Computed values

crystal  system  method  result
entrance-channel complex of the gas-phase Al(OH)Cl2 + H2O → Al(OH)2Cl + HCl protolysis  2S+1 = 1  ωB97X-D3(BJ)  H–Cl distance (bond formed in the reaction) 2.86 Å; Mayer bond order of the H–Cl bond formed in the reaction 0.00
the transition state of the gas-phase protolysis WCl4I + HI → WCl3I2 + HCl  doublet path  ωB97X-D3(BJ)  forming H–Cl bond length 1.66 Å; Mayer bond order (MBO) of the H–Cl bond being formed 0.34
TS of the protolysis RhCl3(g) + CH3C(O)OH(g) → Rh(CH3C(O)O)Cl2(g) + HCl(g)  on the singlet potential energy surface  ωB97X-D3(BJ)  forming H–Cl bond length 1.42 Å; Mayer bond order (MBO) of the H–Cl bond being formed 0.69